First-principles data

We ran MACE-MPA-0 (machine-learned potential) on the (0001) surface of corundum-type Ti₂O₃ (space group R3̄c) (4.6 Å film) and found that its surface energy γ is 1.24 J/m^2.